formula  symmetry  case  theory  result
Sn₂RbIBr₄  I4/mcm  -  HSE06  calculated band gap 2.42 eV
GaZn₂CuS₄  I-4  temperature: 300  r2SCAN  maximum directional lattice thermal conductivity at 300 K from the Boltzmann transport equation with r2SCAN 16.28 W/m-K; minimum over directions of the lattice thermal conductivity κ_l at 300 K from r2SCAN Boltzmann transport 16.20 W/m-K; max-to-min anisotropy ratio of the phonon thermal conductivity at 300 K from r²SCAN BTE calculations 1.01; lattice contribution to the thermal conductivity at 300 K (directional average, single isotope per element, r2SCAN + BTE) 16.51 W/m-K; ⟨Γ/ω⟩ (phonon BTE, r2SCAN, 300 K) 2.1 %; ratio of coherence conductivity κ_c to total lattice thermal conductivity κ_L at 300 K (BTE with the r2SCAN functional) 1 %
K2SiP2  Ibam  -  r2SCAN  total magnetic moment per atom 0.00 Bohr magnetons per atom
TiSrGeO₅  P2₁/c  -  r2SCAN  total magnetic moment per atom 0.00 Bohr magnetons per atom